With HSE, we obtain for Fr4NaAg3S4 [C2/m] (remark: doubtful: it includes the strain energy of another functional's geometry) a mixing enthalpy with respect to Cmcm FrAgS and Cmcm FrNaS of -0.907 meV per atom.